First-principles data

compound  space group  method  distance to the next valence band [eV]
CaInAlS4  Cmcm  r2SCAN meta-GGA  0.07
calcium fluoride  #225  r2SCAN meta-GGA  0.17
Cu2HgSiTe2Se2  Fmm2  r2SCAN+rVV10  0.00
C₁₃H₈F₂N₄S  #15  r2SCAN+rVV10  0.09
C₁₉H₁₅ClN₂O  #2  r2SCAN+rVV10  0.01
BiTeO₄  #9  r2SCAN meta-GGA  0.06
Y₂W₂O₇(TeO₃)₂  #2  r2SCAN meta-GGA  0.11
Cs2Mg2Po3  C2/m  r2SCAN+rVV10  0.39
Cu2MgS2  P-3m1  r2SCAN meta-GGA  0.08
La₂ZnSnSe₅  #36  r2SCAN+rVV10  0.38
KDyMgCl6  P-31c  r2SCAN+rVV10  0.00
Cs₂Hg₂Te₂S  #12  r2SCAN+rVV10  0.10